First-principles data

amorphous In-Zn oxide (In:Zn = 2:1), In atom (bonded to 6 O; 2.67 Å from the defect) at two interstitial H from a split H2 (charge 0; as one H on metal and a hydroxyl; the metals nearest to either H are Zn at 1.6 Å, Zn at 1.7 Å, In at 2.6 Å, Zn at 2.6 Å and In at 2.6 Å)
functional: HSE06 on r2SCAN geometries
remark: such values missed their lab check, which had only other elements; a learned potential made the glass
¹¹⁵In C_Q: -287 MHz

a-InZnO (In:Zn = 1:2), In atom (bonded to 6 O at 2.11 to 2.27 Å) (the lower in coupling of 2 such), defect-free, melt-quenched sample 3
functional: r²SCAN
remark: such values missed their lab check, which had only other elements; a learned potential made the glass; the sign means little, as η is near 1
¹¹⁵In C_Q: 61 MHz
ηQ: 0.95

In₂O₃ in the amorphous state, In atom (bonded to 6 O at 2.06 to 2.64 Å), defect-free, melt-quenched sample 5
functional: HSE06 on r2SCAN geometries
remark: such values missed their lab check, which had only other elements; a learned potential made the glass
¹¹⁵In C_Q: -370 MHz

amorphous In-Zn oxide (In:Zn = 5:1), In atom (bonded to 6 O; 3.75 Å from the defect) at an O vacancy with one H 2.3 Å away (charge -1; as H on metal; the missing O was bonded to 1 In and 2 Zn; the metals nearest to the vacant site are Zn at 1.5 Å, Zn at 1.6 Å, In at 1.8 Å, In at 3.0 Å and In at 3.7 Å)
functional: LAK on r2SCAN geometries
remark: such values missed their lab check, which had only other elements; a learned potential made the glass; it may ionize in a larger cell; metals trap two of the electrons, and in HSE06 such forms are almost never as stable as charge +1
¹¹⁵In C_Q: 173 MHz

a-InZnO (In:Zn = 1:1), In atom (bonded to 6 O; 3.64 Å from the defect) at an O vacancy holding two H (charge +2; as one H on metal and a hydroxyl; the missing O was bonded to 2 In and 2 Zn; nearest metals Zn at 1.9 Å, In at 2.1 Å, Zn at 2.6 Å, In at 3.0 Å and In at 3.6 Å)
functional: r²SCAN
remark: such values missed their lab check, which had only other elements; a learned potential made the glass
¹¹⁵In C_Q: 67 MHz
ηQ: 0.85